Simulation summary

Q: What does r2SCAN-D4//PBE0-D3(BJ) give for the gas-phase reaction SiI3CH3 → SiI2CH3 + I?
A: The ΔH_rxn at 298 K is 277.7 kJ mol⁻¹.

Q: What does optB88-vdW//PBE0-D3(BJ) give for the gas-phase reaction TiI3 → TiI2 + I (remark: not checked against measurements)?
A: The ΔH_rxn at 298 K is 314.2 kJ mol⁻¹.

Task: estimate the PBE0-D3(BJ)//ωB97X-D3(BJ) result for the gas-phase reaction TiCl4 + Si(CH3)(OSiH3)3 → Ti(CH3)Cl3 + SiCl(OSiH3)3 (second reactant: a molecular model of a methyl; surface modeled: a low-k organosilicate) (remark: not checked against measurements).
Answer: heat of reaction ΔH at 298 K 66.4 kJ mol⁻¹

Task: estimate the PBE0-D3(BJ) result for the gas-phase reaction SbH2(nPr) → SbH3 + propene (remark: not checked against measurements).
Answer: heat of reaction at 298 K (ΔH, negative if exothermic) 101.4 kJ mol⁻¹ and molar reaction entropy Δ_rS_m at 298 K and 1 bar 153 J/(mol K)

Q: What does PBE0-D3(BJ) give for the gas-phase reaction ScBr3 + NH3 → ScBr2(NH2) + HBr (remark: not checked against measurements)?
A: The heat of reaction at 298 K (ΔH, negative if exothermic) is 92.3 kJ mol⁻¹ and the molar reaction entropy Δ_rS_m at 298 K and 1 bar is 10 J/(mol K).

Q: What does ωB97M(2)//PBE0-D3(BJ) give for the gas-phase reaction MoOBr4 → MoBr4 + O (remark: not checked against measurements)?
A: The ΔH_rxn at 298 K is 474.1 kJ mol⁻¹.

Task: estimate the optB88-vdW//PBE0-D3(BJ) result for the gas-phase reaction Ir(cod)Cp → Ir(cyclo[CH2CH2CHCHCH2CHCHCH])Cp + H (cod: 1,5-cyclooctadiene) (remark: not checked against measurements).
Answer: ΔH_rxn at 298 K 367.6 kJ mol⁻¹

Q: What does r2SCAN-D4//PBE0-D3(BJ) give for the gas-phase reaction SiH2(NMe2)2 + H2O → SiH(NMe2)2(OH) + H2?
A: The heat of reaction at 298 K (ΔH, negative if exothermic) is -108.3 kJ mol⁻¹.

Task: estimate the CCSD(T)//PBE0-D3(BJ) result for the gas-phase reaction AlH2(CH3CH(CH3)O) → AlH2 + CH3CH(CH3)O (remark: not checked against measurements).
Answer: ΔH_rxn at 298 K 495.4 kJ mol⁻¹

Task: estimate the r2SCAN-D4//ωB97X-D3(BJ) result for the gas-phase ligand exchange GeCl4 + BH3 → GeHCl3 + BH2Cl (remark: not checked against measurements).
Answer: heat of reaction ΔH at 298 K -42.6 kJ mol⁻¹

Task: estimate the ωB97M(2)//PBE0-D3(BJ) result for the gas-phase reaction La(NiPr2)3 → LaH(NiPr2)2 + iPrN=CMe2 (remark: not checked against measurements).
Answer: heat of reaction at 298 K (ΔH, negative if exothermic) 182.4 kJ mol⁻¹

Q: What does ωB97M-V//PBE0-D3(BJ) give for the gas-phase reaction AlMeCl2 + H2O → AlMeCl(OH) + HCl (remark: not checked against measurements)?
A: The heat of reaction at 298 K (ΔH, negative if exothermic) is 17.9 kJ mol⁻¹, the reaction free energy at 298 K and 1 bar is 18 kJ mol⁻¹, the reaction free energy at 500 K and 1 bar is 18 kJ mol⁻¹ and the reaction free energy at 700 K and 1 bar is 17 kJ mol⁻¹.